DFT results

With r2SCAN ΔSCF on r2SCAN+rVV10 geometries, we obtain for a surface F atom (bonded to 2 Hf, and to Zr of the adsorbate; 0.1 Å above the adsorbate-free surface's top heavy atom) beside intact adsorbed ZrCl4 on HfO2(001) (monoclinic, fluorinated, bridging F: 7.6 nm⁻²) (θ = 0.95 nm⁻²) (remark: its lab check passed, but had no case like this; one of several forms of this termination; the surface is metastable, as it has a lower form) a F 1s core-level binding energy (CLBE, from the surface's pre-adsorption vacuum level, aligned to one measured peak) of 691.21 eV. Calculations on an F atom (bonded to Hf, and to Ti of the surface; one of 3 alike) of intact adsorbed HfF4 on anatase TiO2(001) hydroxylated to 4.7 terminal OH groups/nm² (θ = 0.78 nm⁻²) with PBEsol ΔSCF on r2SCAN+rVV10 geometries (remark: its lab check passed, but had no case like this; the real surface's full reconstruction is left out) yield a F 1s core-level binding energy (CLBE, from the surface's pre-adsorption vacuum level, aligned to one measured peak) of 690.31 eV.